{"formula": "LiNpO4", "sg": "P2_1/c", "xc": "r²SCAN", "mass per unit volume [g/cm^3]": 6.53, "formation energy with respect to competing phases [meV per atom]": 29, "energy of cohesion [eV atom⁻¹]": 5.47}